Calculated properties

Compound, Symmetry, Theory, Volume [Å³/atom]
Ag2ZrS3, "P31m, no. 157", HSEsol, 21